Simulation summary

Na2MgO2 (P2_1/c) | r2SCAN | Vzz(Mg) 1.90 ×10²¹ V/m² | EFG asymmetry parameter η at the Mg site 0.68 | modulus of the magnesium nuclear quadrupole coupling e²Qq/h 9.14 MHz | maximum magnesium nuclear quadrupole resonance (NQR) frequency 2.55 MHz
AlTi4N3 (P6_3/mmc) | r2SCAN | real part of the dielectric function at 633 nm -10 | optical dielectric constant (imaginary part, 633 nm) 30
Cs2KV3F12 (P-1) | r²SCAN+U | valence-band separation Ev1 − Ev2 within the VBM spin channel 0.03 eV
Ta2Ru3Pd3 (Pmmm) | r2SCAN (remark: metallic, and in good metals electrons carry most of the heat) | B/G ratio 1.95 | speed of sound (longitudinal) 5.69 km s⁻¹ | vt 3.14 km s⁻¹ | average sound speed v_avg 3.50 km s⁻¹ | Debye temperature (ΘD) 424 K | minimum lattice thermal conductivity κ_min 1.1 W/(m·K)
Tl2Zr(PO4)2 (P-3) | r2SCAN | phosphorus 3p occupation number per atom 1.0 | VBM-referenced center of mass of the occupied P 3p partial DOS -4.96 eV | oxygen 2p occupation number per atom 5.0 | VBM-referenced center of mass of the occupied O 2p partial DOS -2.56 eV
Li2TcBr6 (R-3) | r²SCAN+rVV10 | hole effective mass in the ab plane 4.9 m0 | c-axis hole effective mass 3.9 m0
MnIr2Al3 (P4/mmm) | r2SCAN | formation enthalpy -0.78 eV per atom
Zr4NbC5 (I4/mmm) | r2SCAN | 450 nm reflectance 40 % | 550 nm reflectance 44 % | 633 nm reflectance 44 % | 650 nm reflectance 44 %